Q: What does DFT-LDA give for a substitutional B impurity at the Si site in wurtzite-stannite MgCu2SiSe4 (1 in 4) (remark: doubtful: it includes the strain energy of another functional's geometry)?
A: The energy of substitution is 1.1 eV.

Q: What does SevenNet-l3i5 (machine-learned potential) give for Hf2TaMoSi2 (space group #26)?
A: The VRH shear modulus G is 63.18 GPa, the Young's modulus E in the Hill approximation is 168.8 GPa, the Voigt-Reuss-Hill Poisson ratio ν_VRH is 0.336, the isotropic aggregate VP is 4.785 km/s, the isotropic aggregate VS is 2.379 km/s and the Debye temperature from elastic constants is 308.5 K.

Q: What does r2SCAN meta-GGA give for NbGeAs (space group #129)?
A: The density of states within about 0.2 eV of the Fermi energy is 0.284 states/eV per atom.

Q: What does DFT-LDA give for the (100) surface of SrPdCuGe2 (space group I-4m2) (8.6 Å film)?
A: The vacuum work function is 4.1 eV.

Task: estimate the HSE03+SOC result for the (001) surface plane of BaIrIn2 (space group #63) (16.1 Å film).
Answer: vacuum work function 3.5 eV

Task: estimate the r2SCAN meta-GGA result for a substitutional Ge impurity at the As site in Ba2CdAsBi (space group #36) (1 in 6).
Answer: energy of substitution 1.8 eV

Q: What does MACE-MPA-0 (machine-learned potential) give for Ir5Rh4 (space group #139)?
A: The volume per atom is 14 Å³/atom.

Task: estimate the r2SCAN meta-GGA result for Te substituting for Po in Rb2PoCl6 (space group I4/m) (1 in 4).
Answer: calculated max. energy gap near EF 3.060 eV and calculated HOMO-LUMO gap 3.060 eV

Task: estimate the DFT (PBEsol) result for a substitutional Hg impurity at the Ag site in Ag2IrF6 (space group #162) (1 in 6) (remark: doubtful: it relaxed to a cell whose proportions differ from the given one's by over 8%).
Answer: energy of substitution -0.1 eV

Task: estimate the DFT (PBEsol) result for B substituting for C (site 2 of 3) in NbSi4C5 (space group I-4m2) (1 in 25).
Answer: energy of substitution 1.3 eV

Task: estimate the r2SCAN meta-GGA result for the (100) surface plane of BaAu2Sn2 (space group #129) (7.1 Å film).
Answer: surface energy 0.7 J/m2

Q: What does HSE06 hybrid DFT give for a substitutional Zn impurity at the Mg site in Mg2Ag5Cu (space group #55) (1 in 8)?
A: The density of states within about 0.4 eV of the Fermi energy is 0.240 states/eV per atom.

Task: estimate the OFR2 result for the (10-10) surface plane of Mn5Ir (space group #189) (7.6 Å film).
Answer: density of states within about 0.2 eV of the Fermi energy 1.278 states/eV per atom

Q: What does HISS give for a neutral S vacancy (next to 1 Nb and 2 V) in a sheet of VMoNbS6 (27-atom cell)?
A: The net spin magnetisation per cell is 4 μ_B and the max. atomic spin moment ms is 1.414 μ_B.

Q: What does HSE06 hybrid DFT give for the (10-10) surface of Y2ZrIr3 (space group P63/mmc) (4.9 Å film)?
A: The calculated E_gap is 0.0 eV.

Q: What does HSE06 hybrid DFT give for the neutral Co self-interstitial in HgCoC4N4S4 (space group #5) (28-atom cell)?
A: The calculated max. energy gap near EF is 1.636 eV, the calculated HOMO-LUMO gap is 1.636 eV, the net spin magnetisation per cell is 7 μ_B and the max. atomic spin moment ms is 2.666 μ_B.